Computed values

Calculations on Ti$_2$V$_3$C$_5$ (No. 166) with anisotropic Eliashberg theory in PBEsol yield an anisotropic Eliashberg T$_c$ of 13.2 K.

With r2SCAN, we obtain for the Lu$_5$Zr$_2$TiN$_8$ (11$\bar{1}$) surface (No. 12) a specific surface energy of 1.43 J/m2.

Calculations on TiGeSi (No. 15) with r2SCAN yield a density ρ of 5.52 g/cm³, an energy relative to competing phases of 96 meV atom⁻¹, an E$_{coh}$ per atom of 4.85 eV/atom and a total DOS at the Fermi energy of 0.36 per eV per atom.

Calculations on LiTi4N4 (I4/m) with r2SCAN yield a net magnetization of 0.00 Bohr magnetons per atom.

Calculations on SrYNiH$_5$ (No. 11) with r2SCAN yield a density ρ of 4.49 g/cm³, an energy relative to competing phases of 20 meV atom⁻¹ and an E$_{coh}$ per atom of 3.37 eV/atom.

Calculations on CaSn$_3$S$_4$ (No. 146) with r²SCANh yield an electronic dielectric constant of 9.53, a min ω$_{opt}$(Γ) of 62 cm^-1 and a wavenumber of the highest vibrational mode at the Brillouin zone center with TO–LO splitting of 287 cm^-1.

Calculations on ZrTaB4 (P6/mmm) with r²SCAN with the coupling to phonons yield a r2SCAN Sommerfeld coefficient of 4.14 mJ/(mol K²).

Calculations on LiNbTcBi (No. 216) with r²SCANh yield an E$_f$ of -0.12 eV/atom.

With r²SCAN+U+rVV10, we obtain for K$_2$WOF$_6$ (No. 8) an E$_f$ of -2.92 eV/atom.

Calculations on Cu3Si (Pmmn) with r2SCAN yield a density ρ of 7.81 g/cm³, an E$_{coh}$ per atom of 4.15 eV/atom and a total DOS at the Fermi energy of 0.244 per eV per atom.

With Boltzmann equation in r²SCAN, we obtain for Mg$_2$CdV$_2$O$_8$ (No. 14) an off-diagonal share of κ$_{lat}$ at room temperature with the r2SCAN meta-GGA of 19 %, a κ$_L$ anisotropy (max/min) at room temperature from the r²SCAN phonon BTE of 1.48, a lattice thermal conductivity along the least conductive direction at room temperature (BTE, r2SCAN) of 2.10 W/m·K, a mode-averaged phonon linewidth normalized by frequency at room temperature with the r2SCAN meta-GGA of 3.7 % and a BTE-calculated mean phonon thermal conductivity κ$_{ph}$ at room temperature using the r²SCAN functional of 2.45 W/m·K.

Calculations on AlRhO3 (R-3) with r2SCAN yield a compression modulus of 248 GPa.

With r2SCAN, we obtain for Nb$_2$GeSi$_2$As (No. 99) (spin-orbit: if heavy) a r2SCAN square-wire resistivity ρ (w = 8 nm, T = 300 K, any SOC correction included) of 41.6 μΩ-cm.

Calculations on Sr2CoO2I2 (I4/mmm) with r²SCAN+U+rVV10 yield a compression modulus of 37 GPa.

Calculations on NaMg$_7$V$_2$O$_9$F (No. 123) with r2SCAN yield an E$_f$ of -2.78 eV/atom.

With r2SCAN, we obtain for LiMgTi2NbC2O3 (R3m) a net magnetization of 0.00 Bohr magnetons per atom.

With r2SCAN, we obtain for Hf$_2$ZrB$_2$C$_2$ (No. 160) an energy relative to competing phases of 46 meV atom⁻¹ and a total DOS at the Fermi energy of 0.15 per eV per atom.

With the Boltzmann equation for a metal (on r²SCAN's electron-phonon coupling, with PBEsol's spin-orbit correction), we obtain for Hf$_2$CN (No. 227) (spin-orbit: if heavy) a ρ$_{ph}$(300 K) of 11.63 μΩ-cm, a phonon-limited resistivity at room temperature along the most conductive direction (r2SCAN, with any spin-orbit correction) of 11.63 μΩ-cm, a maximum-to-minimum directional resistivity ratio from r2SCAN with any spin-orbit coupling correction of 1.00, an electron mean free path λ at room temperature (r2SCAN, with any SOC correction) of 9.6 nm, an electron Drude lifetime τ$_D$ at room temperature from r2SCAN, with spin–orbit correction if any of 9.6 fs and a r2SCAN square-wire resistivity ρ (w = 8 nm, T = 300 K, any SOC correction included) of 19.0 μΩ-cm.

Calculations on AgCuSiTe$_3$ (No. 9) (temperature: 300, bands: hse06, carriers: holes, doping: 19) with perturbation theory (r²SCAN) yield an ε$_∞$ used in AMSET of 12.9.

Calculations on Rb$_2$Se$_2$O$_7$ (No. 15) with r2SCAN yield a compression modulus of 22 GPa.

With r2SCAN, we obtain for BaAg2O2 (I41/amd) a net magnetization of 0.00 Bohr magnetons per atom.

With r2SCAN, we obtain for Mg$_5$Ga$_6$O$_{14}$ (No. 12) a mean atomic volume of 10.1 Å³ per atom.

Calculations on K2ZnV2O7 (P42/mnm) (temperature: 300) with Boltzmann equation in PET-MAD, on a structure that the potential relaxed and DFT didn't yield a mean ratio of phonon linewidth to phonon frequency at room temperature from the Boltzmann equation with MLIP force constants of 11.17 %.

With r²SCAN+U, we obtain for YTiO3 (Cc) an elastic shear modulus of 73 GPa and a tensile modulus of 188 GPa.